DFT results

* monoclinic zirconia, Mo$_{\mathrm{Zr}}$, charge 0, spin 1, about C1 symmetry, nucleus: O with 3 Zr at 2.17 to 2.27 Å, 1 Mo at 2.20 Å and 1 O at 2.50 Å, 2.2 Å from the atom with the most spin: HSE06 principal component of A(¹⁷O) with the smallest absolute value 0.25 MHz, ¹⁷O HFC principal value A$_{ii}$ (second largest in magnitude) -1.53 MHz, oxygen-17 hyperfine interaction tensor eigenvalue farthest from zero 5.31 MHz, core-polarization contribution to the ¹⁷O isotropic hyperfine coupling constant 0.04 MHz